DFT results

| Formula | Space group | Functional | Remark | Formation energy referenced to the P31m phases of Zr$_3$SSe$_5$ and Hf$_3$SSe$_5$ [meV atom⁻¹] |
|---|---|---|---|---|
| HfSSe$_5$Zr$_2$ | Cm | MS1 | doubtful: it includes the strain energy of another functional's geometry | 0.324 |